{"compound": "Si", "system": "Taᵢ defect, charge +2, spin 3/2, about Td symmetry, nucleus: Si with 4 Si at 2.35 to 2.36 Å, 9.73 Å from the atom with the most spin, mean of 12 alike", "method": "PBEsol on HSE06 geometries", "remark": "sensitive to the k-mesh; the isotropic part lacks core polarization", "isotropic hyperfine interaction with the ²⁹Si nucleus [MHz]": -1.26, "anisotropic ²⁹Si hyperfine constant b (A∥ = a + 2b) [MHz]": -0.18}